reaction AlH(Cp)* → AlH* + (Cp)* on Al-terminated NiAl(100) by rev-vdW-DF2 (remark: this method missed its lab check; an adsorbate's ring lies on the surface, and has nearly left its metal; the barrier may be far too high, as the path may not begin at the reactant's lowest pose; no saddle, as the path falls straight to the products) -> top of the proposed energy profile, referenced to the adsorbed reactant 0.58 eV
elementary step Zn(C2H5)2* → Zn(C2H5)* + C2H5* on Mo(110) at an F precoverage of 10.7 nm⁻², 1.12 nm² cell by RPBE//rev-vdW-DF2 (remark: the layer rearranges into a higher form than its reference, and a lower one may exist; an adsorbed state may be short-lived; the layer has a lower arrangement that the search missed; no saddle, as the path falls straight to the products) -> top of the proposed energy profile, referenced to the adsorbed reactant 0.35 eV
SiH2Br2* → SiH2Br* + Br* on the Sc/Si-terminated ScSi(010) surface (lattice constants c < a < b) by optB88-vdW//rev-vdW-DF2 (remark: the same calculation in rev-vdW-DF2 missed its lab check; an adsorbate has partly split; it probably has a faster way to split; no saddle was found on the path) -> top of the proposed energy profile, referenced to the adsorbed reactant 0.00 eV
reaction IrCp(CO)2* → IrCp(CO)* + CO* on Ir(100) by rev-vdW-DF2 (remark: this method missed its lab check; an adsorbate's ring lies on the surface, and has nearly left its metal; it probably has a faster way to split; no saddle, as the path falls straight to the products) -> top of the proposed energy profile, referenced to the adsorbed reactant 0.11 eV